When ordered Al₀.₇₅Ga₀.₂₅P (space group #215) is calculated with PET-OMat-S (machine-learned potential), the highest zone-centre vibration of the computed cell is 426.4 cm⁻¹ and the energy of mixing from AlP and GaP in the F-43m structure is 1.003 meV/atom.
When a Tc_Ru center (site 1 of 2) in triclinic RuP₄ (1 in 6) is calculated with r²SCAN, the computed widest gap near the Fermi level is 1.268 eV and the computed gap between filled and empty levels is 0.000 eV. In the lab, undoped RuP4 (h, triclinic, P-1) shows a band gap of 0.64 eV (powder, 400 to 550 K, thermal gap, twice the resistivity activation energy, resistivity vs temperature).
When a two-dimensional crystal of Sn₂ZrPtTe₂S₂Se₄ is calculated with optB88-vdW (remark: doubtful), the ionization potential is 5.2 eV.
We ran PBEsol on ordered Mg₀.₅Cd₀.₅Te (space group #160) (under +0.75% of biaxial strain in the (0001) plane ({111} on the underlying cubic axes)) and found that its lattice constant a is 4.613 Å and its lattice constant c is 22.20 Å.
When a two-dimensional crystal of ordered Hf₀.₅Zr₀.₂₅Ti₀.₂₅S₂ (space group #12) (2 layers) is calculated with PBE+D3(BJ), the ionization potential is 6.2 eV.
We ran PBEsol on RbCeOSe (space group Pmm2) (under +1.2% of biaxial strain in the (001) plane (on the ordered crystal's own axes)) and found that its largest spin moment on one atom is 0.758 μB.
We ran PBE on the (110) fcc Pd surface (13.9 Å film) and found that its density of states within about 0.2 eV of the Fermi level is 2.358 states/eV per atom.
When the (110) L21 NbRu₂Al surface (6.5 Å film) is calculated with PBEsol, the density of states within about 0.2 eV of the Fermi level is 0.790 states/eV per atom.
When a neutral Se_Sn center (next to 2 S and 4 Se) in TiSn₃S₄Se₄ (space group #12) (24-atom cell) is calculated with PBEsol (remark: doubtful: the average over energy may be far from the value at the Fermi level itself, and can even change the other way), the density of states within about 0.4 eV of the Fermi level is 0.253 states/eV per atom.
When a Fe_Mn center in MgMnO₂ (space group #12) (1 in 8) is calculated with PBEsol, the net spin moment of the cell is 1 μB and the largest spin moment on one atom is 4.026 μB.
When Sb substituting for Zn in Ba2ZnTeO6 (space group Fm-3m) (1 in 4) is calculated with PBEsol, the lattice constant a is 8.253 Å, the mean distance from the doped site to its 6 nearest neighbours is 2.143 Å and the change in volume per atom is 4.155 %.
When Na₃Li₃Cl₄Br₂ (space group #12) is calculated with PBEsol, the volume is 20 Å³ per atom.